| crystal | space group | case | functional | result |
|---|---|---|---|---|
| PtAg<sub>3</sub> | Pm-3m | +3% uniaxial strain along [111], other dimensions held | PET-OMAD-S (machine-learned potential) | energy relative to the unstrained cell 9.287 meV/atom; uniaxial stress, positive in tension 5.985 GPa |
| Ag2InBSe4 | I-4 | - | DFT-r2SCAN | mean electron effective mass 0.11 m_e |
| Mg2CaI6 | C2/m | - | DFT (LDA) | volume 34 Å³/atom |
| ScAlRh<sub>2</sub> | Fm-3m | - | DFT-r2SCAN | density of states within about 0.2 eV of the Fermi level 0.125 states/eV per atom |